Computed values

Ni₃Zn₃Ge [R3̄m] by HSE (remark: doubtful) → density of states within about 0.2 eV of the Fermi level 0.314 states/eV per atom
CuCdAlTe₃ [Cm] by HSE → calculated smallest direct gap 1.459 eV
GaB₂P₂Sb [P3m1] by HSE → calculated smallest direct gap 1.173 eV
ordered CuAl₀.₅In₀.₅W₂O₈ [C2] by LDA+U → mean electron mass 1.75 electron masses
calcite CaCO3 [R-3c] by r²SCAN → lowest optical phonon at the zone centre (negative if imaginary) 96.52 cm⁻¹, mean lattice thermal conductivity at 300 K 3.034 W/(m K), lattice thermal conductivity across the c axis at 300 K 2.952 W/(m K), lattice thermal conductivity along the c axis at 300 K 3.198 W/(m K), mean lattice thermal conductivity at 300 K with a single isotope of each element 3.043 W/(m K) [measured: thermal conductivity 3.6 W/(m K) (calcite, average value), thermal conductivity 4.6 W/(m K) (calcite, single crystal, in the basal plane, 273 K), thermal conductivity 5.52 W/(m K) (along c, 273 K)]
MoPAs [Cmc2₁], ε_biax = -0.75% in the (001) plane by MACE-MPA-0 (machine-learned potential) (remark: without LO-TO splitting) → top optical phonon 377 cm⁻¹
Hf2N2S [Immm] by sX-LDA → calculated band gap 2.7 eV
ordered BaAl₂Si₁.₅Sn₀.₅ [P4̄m2] by GGA-PBEsol → energy of formation -0.3 eV per atom
Pt₇Pd [Fm3̄m] by GGA-PBEsol → bulk modulus 279 GPa
CuGeBiTe [R3m] by HSE → energy of formation 0.0 eV per atom
Zr₂VB₄ [Immm], ε_biax = +2.4% in the (001) plane by LDA → density of states within about 0.2 eV of the Fermi level 0.468 states/eV per atom, energy relative to the unstrained cell 15.54 meV/atom, mean in-plane stress, positive in tension 9.711 GPa
Sc2CS [R-3m] by r²SCAN → volume 15 Å³ per atom